Computed values

Q: What does PBEsol on HSE06 geometries give for Ta on Hf's site next to interstitial H in HfZrO4 (space group Pc) (polar orthorhombic phase, Hf and Zr in alternate (001) planes, charge -1, spin 1/2, about C1 symmetry, nucleus: Zr with 7 O at 2.03 to 2.27 Å, 3.42 Å from the atom with the most spin) (remark: not checked against measurements)?
A: The ⁹¹Zr nuclear quadrupole coupling constant (NQCC) is 26.8 MHz.

Task: estimate the r2SCAN on HSE06 geometries result for the phosphorus-vacancy pair (P(Si)–V(Si)) in zirconium(IV) silicate (ZrSiO4) (space group I41/amd) (charge 0, spin 1/2, about Cs symmetry, nucleus: Zr with 8 O at 2.11 to 2.26 Å, 2.15 Å from the atom with the most spin).
Answer: ⁹¹Zr nuclear quadrupole coupling constant (NQCC) -22.3 MHz and spin density integrated over the atom's Voronoi cell -0.021 electrons

Q: What does HSE06 give for Si on Zr's site next to a vacancy of O in monoclinic ZrO2 (space group P21/c) (charge -1, spin 1/2, on the O site with 3 Zr at a mean 2.09 Å, about C1 symmetry, nucleus: Zr with 6 O at 2.03 to 2.31 Å and 1 Si at 2.77 Å, 2.77 Å from the atom with the most spin)?
A: The ⁹¹Zr nuclear quadrupole coupling constant (NQCC) is -32.0 MHz, the asymmetry parameter of the electric-field-gradient (EFG) tensor is 0.88, the spin density integrated over the atom's Voronoi cell is 0.184 electrons, the s contribution to the site's PAW-sphere spin magnetisation is 0.018 electrons, the site-projected net spin of p character (PAW sphere) is 0.004 electrons and the integrated d spin density inside the atomic PAW sphere is 0.115 electrons.

Task: estimate the DD-PBE0 on HSE06 geometries result for Zr on Hf's site next to a vacancy of O in HfO2 (space group Pca21) (charge -1, spin 1/2, on the O site with 4 Hf at a mean 2.18 Å, about C1 symmetry, nucleus: Zr with 6 O at 2.10 to 2.42 Å, part of the defect and with the most spin) (remark: not checked against measurements; the electron may be partly the host's own; the sign means little, as η is near 1).
Answer: ⁹¹Zr nuclear quadrupole coupling constant (NQCC) 17.7 MHz

Q: What does r2SCAN on HSE06 geometries give for the chlorine-zirconium pair (Cl(O)–Zr(Al)) in corundum (aluminum(III) oxide) (charge +1, spin 1/2, about C1 symmetry, nucleus: Zr with 5 O at 2.01 to 2.27 Å and 1 Cl at 2.39 Å, part of the defect and with the most spin) (remark: not checked against measurements)?
A: The ⁹¹Zr nuclear quadrupole coupling constant (NQCC) is -70.8 MHz.

Q: What does DD-PBE0 on HSE06 geometries give for the zinc-zirconium pair (Zn(In)–Zr(In)) in bixbyite diindium trioxide (charge +1, spin 1/2, on the In site with 6 O at a mean 2.19 Å and the In site with 6 O at a mean 2.19 Å, about C1 symmetry, nucleus: Zr with 6 O at 2.06 to 2.19 Å, part of the defect, 6.17 Å from the atom with the most spin)?
A: The ⁹¹Zr nuclear quadrupole coupling constant (NQCC) is 32.8 MHz and the spin density integrated over the atom's Voronoi cell is 0.000 electrons.

Task: estimate the r2SCAN on HSE06 geometries result for the fluorine-zirconium pair (F(O)–Zr(La)) in hexagonal lanthanum sesquioxide (space group P-3m1) (charge +1, spin 1/2, on the O site with 6 La at a mean 2.73 Å, about C1 symmetry, nucleus: Zr with 5 O at 2.06 to 2.16 Å, part of the defect and with the most spin) (remark: not checked against measurements).
Answer: ⁹¹Zr nuclear quadrupole coupling constant (NQCC) -69.1 MHz

Q: What does DD-PBE0 on HSE06 geometries give for the nitrogen-zirconium pair (N(O)–Zr(Si)) in α-quartz silicon(IV) oxide (space group P3221) (charge +2, spin 1/2, about C1 symmetry, nucleus: Zr with 6 O at 1.87 to 2.89 Å and 1 N at 2.17 Å, part of the defect, 2.17 Å from the atom with the most spin)?
A: The ⁹¹Zr nuclear quadrupole coupling constant (NQCC) is 26.1 MHz and the spin density integrated over the atom's Voronoi cell is 0.003 electrons.